Simulation summary

TASK gives a three-coordinated Si dangling-bond site (all three neighbours Si) near the interface of La-doped HfO2/SiO2 on a Si(001) substrate (depth 0.7 Å in the Si, upper (001) face against SiO2, interface 1) (remark: one site in one model; one charge is only metastable; the same calculation in HSE06 failed its lab check) a +1/0 trap level above the silicon valence band edge of -0.27 eV.
HISS gives near-interfacial oxygen vacancy in the Si4O5N2/Si(001) system (layer: amorphous Si4O5N2, distance from interface 1: 0.6 Å, bonded atoms: 2 Si) (remark: one site in one model; a metastable level in HSE06; the same calculation in HSE06 missed its lab check) a +2/+1 trap level above the silicon valence band edge of 0.06 eV.